Simulation summary

Formula; System; Functional; d(B–F) for the bond formed by the reaction [Å]; MBO of the B–F bond that forms in the reaction
the reactant complex of the gas-phase ligand exchange HfHF3 + BH3 → HfH2F2 + BH2F; singlet; ωB97X-D3(BJ); 3.47; 0.00